Calculated properties

Calculations on a substitutional magnesium impurity at the silicon site neighboring the fluorine interstitial in 4H-carborundum (space group P6_3mc, #186) (4H polytype, charge 0, Cs symmetry, local vibrational mode: the 2nd highest of 6, mainly a stretch of C-F) with r²SCAN (remark: may lie within the host's longitudinal optical band) yield a harmonic wavenumber of 968 cm-1 and a harmonic wavenumber (²⁶Mg in place of ²⁴Mg at the defect's Mg) of 967 cm-1.
Calculations on hydrolysis of the Sc–N bond in the ScN cluster model ScF2(H2O)-NHSc(OH)2(H2O) by H2O in aqueous solution (3 further explicit waters, in pure water, hydrolysis) with r2SCAN-D4/SMD//B3LYP-D4 (remark: this method missed its lab check; the change with temperature is unreliable; the metal has fewer neighbors than in many solids, so may react far more easily than its film; the metal may hold too few waters; ωB97M-V's barriers on metals are below measured ones; forms with a further bridge, which can be much lower, were left out) yield a log10 of the Eyring rate per bond in s⁻¹ (80 °C, in pure water) of 6.8 and a log10 of the Eyring rate per bond in s⁻¹ (160 °C, in pure water) of 8.0.
Calculations on a Si atom (bonded to 1 H at 1.55 Å, 2 Si at 2.36 to 2.38 Å and 1 P at 2.37 Å; bonded to the added H and P; 1.3 Å into the Si0.75Ge0.25 from the Si0.75Ge0.25/SiO2 interface at the channel's upper face) at P on Si's site with added H (charge 0; 1.9 Å into the Si0.75Ge0.25 from the Si0.75Ge0.25/SiO2 interface at the channel's upper face) in a stack of HfO2/SiO2 on Si0.75Ge0.25(001) pseudomorphically strained to Si with HSE06 ΔSCF (remark: atoms' shifts narrowly missed their lab check; one small model of the interface; the alloy is an ordered stand-in; the frozen core made Si's shifts 12% too large in test molecules) yield a core-level Si 2p binding-energy shift (relative to the same atom without the defect) of 0.39 eV.
Calculations on the reaction Ru(C6H6)(chd)* → Ru(cyclo[CH2CHCHCHCHCH])(C6H6)* + H* on Ru(10-15) precovered with 5.9 CO per nm² (1.69 nm² cell, chd: 1,3-cyclohexadiene) with r2SCAN+rVV10//rev-vdW-DF2 (remark: the same calculation in rev-vdW-DF2 missed its lab check on clean surfaces' barriers; an adsorbate's ring lies on the surface, and has nearly left its metal) yield an activation barrier from the adsorbed reactant of 0.55 eV.
With PBEsol on HSE06 geometries, we obtain for a substitutional palladium impurity at the zinc site in zinc monoxide (ZnO) (charge -1, spin 1/2, about Cs symmetry, nucleus: O with 4 Zn at 1.96 to 1.99 Å, 3.25 Å from the atom with the most spin) an isotropic ¹⁷O hyperfine coupling a of -8.79 MHz, an axial ¹⁷O hyperfine coupling b (A∥ = a + 2b) of -1.30 MHz, a quadrupole coupling eQVzz/h of ¹⁷O of 0.33 MHz and a net spin on the atom (in its Voronoi cell) of 0.010 electrons.
With ωB97X-D3(BJ), we obtain for gaseous Hf(OMe)3(OSiMe3) (name: trimethoxo(trimethylsiloxo)hafnium) a shortest Hf-O distance (center to ligand) of 1.930 Å, a longest Hf-O distance (center to ligand) of 1.950 Å, a smallest O-Hf-O angle of 109 degrees and a largest O-Hf-O angle of 110 degrees.
With harmonic transition-state theory on r2SCAN+rVV10//rev-vdW-DF2, we obtain for the reaction Ir(MeCp)(chd)* → Ir(chd)* + (MeCp)* on Ir(211) precovered with 1.6 (MeCp) per nm² (1.82 nm² cell, chd: 1,3-cyclohexadiene) (remark: the same calculation in rev-vdW-DF2 missed its lab check on clean surfaces' barriers; may be too fast, as any rise to the separated fragments isn't counted) a log10 of the reaction probability per collision from the gas (300 °C, if the layer doesn't block it) of 0.0.
Calculations on an orthorhombic (Pca2_1) Hf0.5Zr0.5O2(001) ferroelectric capacitor with N-terminated TiN(111) electrodes at zero bias (8 cation planes thick, ordered alloy, rock-salt TiN strained to fit the film, abrupt single-domain model, polarization counted from cubic fluorite, with 1/2 H added for each outermost cation at its top interface, polarized toward the top interface, at the interface that the polarization points toward) with r2SCAN+rVV10 (remark: not checked against measurements; an electrode reconstructed; the film reconstructed here) yield an areal density of contacts from the film's Hf to the electrode's Ti of 10.1 per nm², a shortest length of contacts from the film's Hf to the electrode's Ti of 3.42 Å and a mean length of contacts from the film's Hf to the electrode's Ti of 3.60 Å.
Calculations on a substitutional zirconium impurity at the aluminum site neighboring the aluminum vacancy in aluminium nitride (AlN) (charge -1, spin 1/2, about C1 symmetry, nucleus: Al with 4 N at 1.88 to 1.90 Å, 4.6 Å from the atom with the most spin) with PBEsol on HSE06 geometries yield a quadrupole coupling eQVzz/h of ²⁷Al of 2.23 MHz and a net spin on the atom (in its Voronoi cell) of 0.004 electrons.
With DD-RSH-CAM, we obtain for a substitutional rhenium impurity at the boron site in Al7BN8 (space group Cm, #8) (an ordered alloy) (remark: spin-orbit coupling matters here, and is left out; less sure for a partly filled d or f shell; a charge may not be stable; the carriers may be the host's own) a transition level above valence band (-2/-4) of 5.82 eV and a transition level below conduction band (-2/-4) of 0.07 eV.
With binary-encounter-Bethe (BEB) theory on Hartree-Fock orbitals with an ωB97M-V threshold, we obtain for gaseous ZnEt(NEtMe) (name: ethyl(ethylmethylamido)zinc) (remark: this method missed its lab check) a peak total electron-impact ionization cross section of 19.0 Å².
With rev-vdW-DF2, we obtain for CHNC on the Co/Si-terminated (110) surface of CoSi2 a net Bader charge on the adsorbate of -1.21 e, a work function change on adsorption (one adsorbate per 1.21 nm²) of -0.16 eV and a highest harmonic wavenumber of the adsorbate of 3011 cm-1.